Simulation summary

According to rev-vdW-DF2, Ta(CH₃)₃(NH)Cl₂ adsorbed on the nitrogen-terminated (101̄1) face of epsilon-phase TaN (remark: some starts fell apart, so it may be short-lived) has a largest Ta-Cl bond length inside the adsorbate of 2.87 Å and a Ta–N bond length in the adsorbate of 2.05 Å.